DFT results

Calculations on a neutral In-on-Co antisite in LaCoIn5 (P4/mmm) (28-atom cell, from the pure elements) with PET-OMat-S (machine-learned potential) yield a formation energy E_f of 0.76 eV.
Calculations on the (110) surface of Pb3Sn2S3Se2 (I4mm) (11.8 Å film) with WC (remark: doubtful: it includes the strain energy of another functional's geometry) yield a surface energy σ of 0.31 J/m^2.